Computed values

Formula & Space group & System & Functional & Work function [eV] \\
\hline
magnesium cobalt germanide MgCoGe & P4/nmm & (100)-oriented surface, 17.3 Å thick film & r2SCAN+rVV10 & 4.38 \\